Computed values

Formula  Symmetry  Case  Method  Result
ScNbW4  F-43m, cubic  in the ScZrW4 lattice  DFT-r2SCAN  λe-ph 0.209; electronic mean free path at T = 300 K 16.77 nm
Ba2IrO4  I4/mmm, tetragonal  +0.5% biaxial strain parallel to (110)  DFT-PBEsol  lowest zone-center optical phonon frequency (negative if imaginary) 92.19 cm⁻¹